Calculated properties

Task: estimate the r²SCAN+rVV10 result for P63/mmc Ti2AlN(0001) on P63/m Si3N4(10-10).
Answer: shortest distance across 2.05 Å and interface dipole -0.53 eV

Q: What does r²SCAN+rVV10 give for CoSn(10-10) on Ca3Ti2O7(100)?
A: The shortest distance across is 1.98 Å and the interface dipole is 2.13 eV.